DFT results

Ir5V3 (Amm2, #38)
functional: PBEsol+DMFT
largest lasting magnetic moment of any d shell in the paramagnetic regime: 0.419 μB
largest equal-time local magnetic moment of any d shell: 1.900 μB
quasiparticle mass enhancement: 1.247

Al2NiRu (Cmmm, #65)
functional: PBEsol+DMFT
largest lasting magnetic moment of any d shell in the paramagnetic regime: 0.048 μB
largest equal-time local magnetic moment of any d shell: 1.347 μB
quasiparticle mass enhancement: 1.143